First-principles data

AlB2N3 in Cmc21, biaxially strained by +1% in the (001) plane; r2SCAN; unit-cell edge length a: 2.751 angstrom; b: 14.76 angstrom; c: 4.338 angstrom; density ρ: 3.419 g/cm3; mean nearest-neighbor separation: 1.617 angstrom; distance from boron to the closest atom in its first coordination shell: 1.573 angstrom
DyNaS2 in R-3m; PBEsol; unit-cell edge length a: 3.931 angstrom; c: 19.72 angstrom; density ρ: 4.711 g/cm3; mean nearest-neighbor separation: 2.760 angstrom; distance from dysprosium to the closest atom in its first coordination shell: 2.715 angstrom; maximum first-shell bond length around dysprosium: 2.715 angstrom [expt.: a = 3.978, c = 19.92 Å (α-NaFeO2 type, X-ray diffraction)]
CaGeN in P4/nmm, +3% uniaxial deformation along [001]; r2SCAN; unit-cell edge length a: 3.624 angstrom; c: 7.384 angstrom; density ρ: 4.339 g/cm3; mean nearest-neighbor separation: 2.061 angstrom; distance from nitrogen to the closest atom in its first coordination shell: 1.855 angstrom; maximum first-shell bond length around nitrogen: 1.855 angstrom
Ga2Ti4VTa in I4/mmm, biaxially strained by +2% in the (001) plane; r2SCAN; unit-cell edge length a: 6.100 angstrom; c: 6.971 angstrom; density ρ: 7.206 g/cm3; mean nearest-neighbor separation: 2.773 angstrom; distance from gallium to the closest atom in its first coordination shell: 2.773 angstrom; maximum first-shell bond length around gallium: 3.050 angstrom
AgSrAsO4 in Cmcm; HSE06; unit-cell edge length a: 6.124 angstrom; b: 9.712 angstrom; c: 7.226 angstrom; density ρ: 5.168 g/cm3; mean nearest-neighbor separation: 1.894 angstrom; mean interatomic distance between arsenic and its 4 nearest neighbouring atoms: 1.690 angstrom
PtSi2 in Fm-3m; r2SCAN; unit-cell edge length a: 5.764 angstrom; density ρ: 8.716 g/cm3; mean nearest-neighbor separation: 2.496 angstrom; mean interatomic distance between silicon and its 4 nearest neighbouring atoms: 2.496 angstrom
AcSr2NaTe4 in P2/m; HSE06; unit-cell edge length a: 8.113 angstrom; b: 4.749 angstrom; c: 8.159 angstrom; density ρ: 5.224 g/cm3; mean nearest-neighbor separation: 3.299 angstrom; angle β between the conventional lattice vectors a and c: 108.9 deg
KNbO3 in Amm2; PBEsol; unit-cell edge length a: 3.962 angstrom; b: 5.684 angstrom; c: 5.703 angstrom; density ρ: 4.655 g/cm3 [expt.: a = 4.007 Å (perovskite, on the paper's own axes), density 4.59 g/cm³ (298 K)]
RhRu in Pmma; r2SCAN; unit-cell edge length a: 4.289 angstrom; b: 2.700 angstrom; c: 4.695 angstrom; density ρ: 12.46 g/cm3; mean nearest-neighbor separation: 2.637 angstrom
Al4AsSb3 in P3m1; r2SCAN; unit-cell edge length a: 4.272 angstrom; c: 14.09 angstrom; density ρ: 4.088 g/cm3; mean nearest-neighbor separation: 2.593 angstrom; distance from arsenic to the closest atom in its first coordination shell: 2.478 angstrom; maximum first-shell bond length around arsenic: 2.570 angstrom
YPt3P in P4mm, -1% biaxial strain in the (001) plane; r2SCAN; unit-cell edge length a: 3.937 angstrom; c: 5.530 angstrom; density ρ: 13.66 g/cm3; mean nearest-neighbor separation: 2.425 angstrom; distance from platinum to the closest atom in its first coordination shell: 2.239 angstrom; maximum first-shell bond length around platinum: 2.360 angstrom
GaB2P3 in P3m1, biaxially strained by -0.8% in the (0001) plane; r2SCAN; unit-cell edge length a: 3.384 angstrom; c: 8.542 angstrom; density ρ: 3.612 g/cm3; mean nearest-neighbor separation: 2.019 angstrom; distance from gallium to the closest atom in its first coordination shell: 2.212 angstrom; maximum first-shell bond length around gallium: 2.330 angstrom